Calculated properties

## surface-hydroxylated α-Al2O3(0001) with bridge-bonded OH at an areal density of 15.3 nm⁻², band of the O-H stretch of OH bonded to Mo (one mode per cell) at the reacting site after the step O-MoCl4* + H2O → O-MoCl3(OH)* + HCl (earlier: MoCl5 binds at O-H and loses Cl as HCl), 1.4 nm² cell
r2SCAN+rVV10 results
remark: such values missed their lab check in r2SCAN+rVV10; the product may have lower forms
harmonic wavenumber: 3695 cm-1
anharmonic wavenumber (Morse estimate): 3501 cm-1
harmonic wavenumber with D in place of H: 2688 cm-1